DFT results

RhPd3 (I4/mmm) by r²SCAN => magnetic moment 0.7 μ_B/atom
Hf3CuSi3 (C2/m) by r²SCAN => magnetic moment 0.0 μ_B/atom
CsGa3(SeO3)2F6 (P6_3mc) by r²SCAN+rVV10 => magnetic moment 0.0 μ_B/atom
Sc2InO (P6_3/mmc) by r²SCAN => magnetic moment 0.0 μ_B/atom
BaMn2Sb2 (I4/mmm) by r²SCAN => magnetic moment 0.0 μ_B/atom
SrPb2O3 (Pnma) by HSE06+D3 => magnetic moment 0.0 μ_B/atom
tetragonal MoB by GGA-PBEsol => magnetic moment 0.0 μ_B/atom
Ta5Se2 (I4/mmm) by r²SCAN+rVV10 => magnetic moment 0.0 μ_B/atom
CeGaSbO6 (P312) by r²SCAN => magnetic moment 0.0 μ_B/atom
Zr4NbZn3 (P4/mmm) by r²SCAN => magnetic moment 0.0 μ_B/atom
LiBa2Pd (P6_3/mmc) by vdW-DF3-opt2 => magnetic moment 0.0 μ_B/atom
Bi3InS6 (R3m) by optB86b-vdW => magnetic moment 0.0 μ_B/atom
TlScSe2 (R-3m) by r²SCAN+rVV10 => magnetic moment 0.0 μ_B/atom
ScAlO3 (P63cm) by r²SCAN => magnetic moment 0.0 μ_B/atom
Sc3Co2In4 (P-6) by r²SCAN (remark: the magnetic order is undecided) => magnetic moment 0.1 μ_B/atom
Ag2SnTe2Se (Cc) by r²SCAN => magnetic moment 0.0 μ_B/atom
moissanite-6H (SiC) by optB86b-vdW => magnetic moment 0.0 μ_B/atom
LiIn5S8 (F-43m) by HSE => magnetic moment 0.0 μ_B/atom
Na2Al2O(BO3)2 (P-31c) by HSE => magnetic moment 0.0 μ_B/atom
Al2SnTe (I-42d) by r²SCAN => magnetic moment 0.0 μ_B/atom
Zr3TlO (Cmcm) by r²SCAN => magnetic moment 0.0 μ_B/atom
Hg3SeS2 (Imm2) by r²SCAN => magnetic moment 0.0 μ_B/atom
Hf2NiAs (P2_1/m) by r²SCAN+rVV10 => magnetic moment 0.0 μ_B/atom
Hf4NbN4 (I4/m) by r²SCAN => magnetic moment 0.0 μ_B/atom